{"formula": "BiInS2", "sg": "P-1", "xc": "r2SCAN", "formation energy [eV per atom]": -0.45}
{"formula": "Ni3IrSi4", "sg": "P21/m", "xc": "r2SCAN", "density [g/cm³]": 7.93, "energy above competing phases [meV/atom]": 7, "cohesive energy [eV/atom]": 5.52, "states at Fermi level [per eV per atom]": 0.27}
{"formula": "Cs2MgBr4", "sg": "Pnma", "xc": "r2SCAN", "formation energy [eV per atom]": -1.93}
{"formula": "YGaTe3", "sg": "Cmc21", "xc": "HSE06", "calculated least direct gap [eV]": 0.99, "calculated band gap with spin-orbit coupling [eV]": 0.74}
{"formula": "beta-Ga2O3", "sg": "C2/m", "measured": "electronic permittivity 3.6 (β)", "xc": "HSE06", "electronic permittivity": 3.58, "lowest optical vibration at Γ [cm⁻¹]": 112, "highest vibration at Γ, with the longitudinal shift [cm⁻¹]": 800}
{"formula": "Ca2Hf3O8", "sg": "C2/m", "case": "start: r²SCAN", "xc": "GW (G0W0 from r2SCAN)", "calculated band gap [eV]": 6.64}
{"formula": "anti-K2NiF4-type K4OBr2", "xc": "r2SCAN+rVV10", "formation energy [eV per atom]": -1.66}
{"formula": "Rb2Sn3O7", "sg": "Pnma", "case": "(001) surface", "xc": "r2SCAN+rVV10", "semilocal electron affinity [eV]": 2.86, "semilocal ionisation energy [eV]": 5.28}